Formula; Case; Theory; Additional inter-reactant Rh–I bond distance [Å]; Rh-I Mayer bond order (extra bond between the reactants); Hirshfeld charge of the first reactant fragment [e]
the reactant complex of the gas-phase ligand exchange RhCl3 + SiH2I2 → RhCl2I + SiH2ClI; singlet; ωB97X-D3(BJ); 2.71; 0.49; -0.43